Computed values

AgCdCO3H in P-6m2
functional: HSE06@PBE
calculated minimum direct energy gap: 3.893 eV